Simulation summary

crystal, case, theory, remark, ¹¹⁵In nuclear quadrupole coupling constant (C_Q) [MHz]
"a-InGaZnO4 (low density, 4.75 g/cc)", "In atom (bonded to 5 O; 3.35 Å from the defect) at an O vacancy (charge +2; the missing O was bonded to 1 In, 1 Ga and 1 Zn; nearest metals Ga at 2.1 Å, In at 2.5 Å, Zn at 2.5 Å, In at 3.3 Å and Ga at 3.4 Å)", HSE06 on r2SCAN geometries, "such values missed their lab check, which had only other elements; a learned potential made the glass", -149